Simulation summary

HSE06 ΔSCF run on a-Hf0.5Zr0.5O2 on a-SiO2, Hf atom (bonded to 6 O at 1.97 to 2.51 Å; 2.6 Å from the defect's centre; 0.7 Å into the amorphous Hf0.5Zr0.5O2 from the interface) at an O vacancy (charge +2; 2.7 Å into the amorphous Hf0.5Zr0.5O2 from the interface) in a stack (remark: atoms' shifts narrowly missed their lab check; one small model of the interface; includes a wider rearrangement of the stack; atoms move off their sites; the frozen core made Hf's shifts 21% too large in test molecules) finished: Hf 4f binding energy shift relative to the average inside the defect-free amorphous Hf0.5Zr0.5O2 = 0.94 eV
r²SCAN ΔSCF on HSE06 geometries run on a-HfO2 on a-SiO2, Hf atom (bonded to 7 O at 2.04 to 2.33 Å; 3.3 Å from the defect's centre; 0.2 Å into the amorphous HfO2 from the interface) at interstitial O (charge 0; 2.2 Å into the amorphous SiO2 from the interface) in a stack (remark: atoms' shifts narrowly missed their lab check; one small model of the interface; the frozen core made Hf's shifts 21% too large in test molecules) finished: defect-induced shift in the Hf 4f binding energy of the same atom = 0.13 eV